YScPd2 (P4/mmm) by MS-PBEl -> DOS within ~0.2 eV of EF 0.608 states/eV per atom, average electron speed at the Fermi level 6.126 10⁵ m/s
As4BeCdSn2 (I-4), (1 0 0) surface, slab thickness = 8.7 Å by PET-OMat-S+D3(BJ) (machine-learned potential) -> surface energy per unit area 0.8 J m⁻²
AgCuPdTa (P4/nmm) by DFT (PBEsol) (remark: doubtful) -> energy of mixing ΔE_mix (reference states: TaAg2Cu and TaPd2Cu, both in space group P4/mmm) 0.092 meV per atom
C3N3Nb4Ta2 (P-3m1) by DFT (PBEsol) -> DOS within ~0.4 eV of EF 0.337 states/eV per atom
Ag3NbS4 (P-43m), Zn substituting for Ag, 1 in 12 by WC (remark: doubtful) -> substitution energy 0.1 eV
In5Al2Sb7 (Cm) by r2SCANh -> theoretical width of the largest electronic gap close to EF 0.882 eV, theoretical HOMO-LUMO energy gap ΔEHL 0.882 eV
Ga3In3SSe5, ultrathin sheet by DFT (r2SCAN) -> length of lattice vector a 3.864 Å, unit-cell parameter b 20.15 Å, thickness excluding van der Waals radii 5.434 Å
pyrite-type GeN2, (1 1 0) surface, slab thickness = 8.3 Å by DFT (r2SCAN) -> electron work function 5.2 eV